Calculated properties

Mo(CO)4 on a tetragonal MoSi2(110) surface terminated by both Mo and Si atoms by rev-vdW-DF2 (remark: a ligand is bound by another atom than usual) -> shortest bond from adsorbate Mo to surface Si 2.49 Å, shortest bond from adsorbate Mo to surface Mo 3.10 Å, shortest bond from adsorbate C to surface Mo 1.98 Å, shortest bond from adsorbate C to surface Si 2.35 Å, shortest bond from adsorbate O to surface Mo 2.40 Å, longest Mo-C bond length within the adsorbate 2.33 Å